Calculated properties

Calculations on ordered SrIn₀.₅Al₀.₅ in P4/mmm with r2SCAN yield an abs. cross section per particle volume (small sphere in water, 400–700 nm) of 26 μm²/μm³ and an abs. cross section per particle volume (small sphere in water, 700–1350 nm) of 7.3 μm²/μm³.

With r2SCAN, we obtain for ordered Cs₁.₅Rb₀.₅AuH₃ in P-3m1 a r2SCAN band gap without spin-orbit coupling of 2.24 eV.